{"formula": "delafossite LaCuO2", "xc": "DFT (r2SCAN)", "ΔHf [eV/atom]": -2.51}